DFT results

Within MACE-MPA-0 (machine-learned potential), Sc10Ge3Si3 (P-62m) is found to have a lowest Γ-point phonon frequency excluding acoustic modes (imaginary reported as negative) of 63.89 1/cm. Within MACE-MPA-0 (machine-learned potential), KLaHfScO6 (F-43m) is found to have a lowest Γ-point phonon frequency excluding acoustic modes (imaginary reported as negative) of -228.6 1/cm. tetragonal CaZn$_{5}$O$_{6}$ (P-4m2, tetragonal) was studied in SevenNet-l3i5 (machine-learned potential), where its lowest Γ-point phonon frequency excluding acoustic modes (imaginary reported as negative) equals 50.84 1/cm. cubic RbCdF$_{3}$ (Pm-3m, cubic) was studied in PBE+D3(BJ), where its lowest Γ-point phonon frequency excluding acoustic modes (imaginary reported as negative) equals 62.32 1/cm, its mean electronic dielectric constant ε$_{∞}$ equals 2.396, its mean long-wavelength refractive index equals 1.548 and its signed birefringence (n$_{ε}$ − n$_{ω}$) equals 0.000. Within GGA-PBEsol, insizwaite (PtBi$_{2}$) is found to have a lowest Γ-point phonon frequency excluding acoustic modes (imaginary reported as negative) of 41.45 1/cm. Within PET-OMat-S (machine-learned potential), orthorhombic Ag$_{5}$NiSn$_{2}$ (Pmm2, orthorhombic) is found to have a lowest Γ-point phonon frequency excluding acoustic modes (imaginary reported as negative) of 12.50 1/cm. anatase (TiO$_{2}$) (+2% biaxial strain parallel to (001), zero out-of-plane strain) was studied in Buckingham (force field), where its lowest Γ-point phonon frequency excluding acoustic modes (imaginary reported as negative) equals 225.9 1/cm. trigonal HfSSe (P3m1, trigonal) (uniaxially strained by -1.5% along [0001]) was studied in PBE+D3(BJ), where its lowest Γ-point phonon frequency excluding acoustic modes (imaginary reported as negative) equals 110.3 1/cm.